Crystal, Case, Functional, Remark, Change on doping in the vacuum-level step (face with the higher vacuum level before doping minus face with the lower vacuum level before doping) [eV]
a free-standing (100) film of 6 cation layers cut from polar orthorhombic (Pca21) Hf0.5Zr0.5O2, "polar axis c, Hf and Zr in alternate planes, 1×2 cell, bare, doped with 1 Mg for Hf and 1 O vacancy per 51 Å² cell, dopants in the middle layers", r²SCAN on r²SCAN+rVV10 geometries, not checked against measurements; the doped film is only metastable; includes a rearrangement of a face; its sign can depend on which middle layer the dopants took, -0.26